Simulation summary

[r2SCAN+U] Ba3BiFe2O9 (P-3m1): electrons per atom (filled shells, Fe 3d) = 5.6, band centre from the Fermi level (filled shells, Fe 3d) = -6.13 eV, electrons per atom (filled shells, O 2p) = 5.2, band centre from the Fermi level (filled shells, O 2p) = -2.37 eV
[r2SCAN shifted to the HSE06 gap] Cs2Rb3TlF6 (C2/m): refractive index at long wavelengths = 1.57, electronic permittivity = 2.46, refractive index at 589 nm = 1.59, birefringence at long wavelengths = 0.007, birefringence at 589 nm = 0.008, Abbe number = 46
[r2SCAN+rVV10] BiRbTe2 (R-3m, rhombohedral): nearest neighbours (Bi–Te) = 3.16 Å, nearest neighbours (Rb–Te) = 3.63 Å
[DFT (r2SCAN)] Pd6MnSb (P4/mmm, tetragonal): mean Bader charge (Mn) = 0.96 e, mean Bader charge (Pd) = -0.28 e, mean Bader charge (Sb) = 0.72 e
[DFT (r2SCAN)] RuMn3Ti4 (Pmmm, orthorhombic): elastic constant (C44) = 86.3 GPa, elastic constant (C55) = 67.7 GPa, elastic constant (C66) = 62.9 GPa
[DFT (r2SCAN)] La2MnCuAs2O2 (P-4m2): plasma frequency = 2.14 eV, rms Fermi velocity = 3.78 ×10⁵ m/s, resistivity times mean free path = 42.5 ×10⁻¹⁶ Ω m², lowest plasma frequency = 0.72 eV, highest plasma frequency = 2.58 eV, resistivity times mean free path along best axis = 29.9 ×10⁻¹⁶ Ω m²
[DFT (r2SCAN)] OsYRa2O6 (Fm-3m, cubic): nearest neighbours (Os–O) = 1.98 Å, nearest neighbours (Y–O) = 2.25 Å, nearest neighbours (Ra–O) = 2.99 Å
[DFT (r2SCAN)] Ca2CrNi3P4 (P-4m2): resistivity times mean free path along worst axis = 49.1 ×10⁻¹⁶ Ω m², spin polarisation of current = 11 %
[DFT (r2SCAN)] Rb2KIrO6 (Fm-3m): field gradient Vzz (Rb) = 0.00 ×10²¹ V/m², field gradient Vzz (K) = 0.00 ×10²¹ V/m², field gradient Vzz (Ir) = 0.00 ×10²¹ V/m², field gradient Vzz (O) = 3.17 ×10²¹ V/m², field gradient's asymmetry (O) = 0.00, quadrupole coupling size (O) = 1.96 MHz
[r2SCAN+rVV10] GeAsTe2 (Pmmm, orthorhombic): unscreened plasma energy of free electrons = 7.89 eV, least unscreened plasma energy over polarisations = 7.70 eV, lowest plasmon = 5.85 eV, plasmonic quality −ε1/ε2 at 633 nm = 1.6, sunlight absorbed by an opaque piece = 15 %, daylight through a 10 nm film = 14 %
[DFT (r2SCAN)] Ru2Sc2Y (P4/mbm, tetragonal): permittivity at 633 nm (ε1) = 0.74, permittivity at 633 nm (ε2) = 23
[DFT (r2SCAN)] SnRh4Mg3 (P4/mmm, tetragonal): volume = 15.1 Å³/atom